Calculated properties

1. PtTe2 (platinum ditelluride) (space group P-3m1), (10-10) slab, 14.0-Å-thick slab: LDA electronic DOS in a window of about ±0.2 eV centered on the Fermi energy 0.398 states/eV per atom
2. ScAlO3 (scandium aluminate) (space group C2/m): LDA calculated band gap 3.88 eV